HfNb₃Se₅O₃ [Pmm2] | r²SCAN | theoretical band gap: 0.00 eV
MoNbCo₄ [F4̄3m] | MACE-MPA-0 (machine-learned potential) | shear modulus (Hill average): 68.41 GPa | Young's modulus (Hill average): 185.3 GPa | elastic constant C11: 301.0 GPa | elastic constant C12: 167.3 GPa | elastic constant C44: 69.47 GPa | Poisson's ratio (Hill average): 0.354
PdTe₂, two-dimensional crystal, biaxial in-plane strain ε = -1% | HSE06@PBE | theoretical smallest direct gap: 1.903 eV
ZrTiMn [Imma] | SevenNet-0 (machine-learned potential) (remark: doubtful: it relaxed to a cell whose proportions differ from the given one's by over 8%) | shear modulus (Hill average): 23.06 GPa | Young's modulus (Hill average): 65.81 GPa